{"compound": "underdense amorphous InGaZnO4 of density 5.53 g/cm³", "system": "O atom (bonded to 2 In and 1 Zn; to 3 In and 1 Zn without the defect; 3.77 Å from the defect) at an O vacancy (charge 0; the missing O was bonded to 2 In and 1 Ga; nearest metals In at 1.9 Å, In at 2.0 Å, Ga at 2.9 Å, Zn at 3.9 Å and Zn at 4.0 Å)", "method": "HSE06 on r2SCAN geometries", "remark": "such values missed their lab check; a learned potential made the glass", "quadrupole coupling C_Q of ¹⁷O [MHz]": 5.97}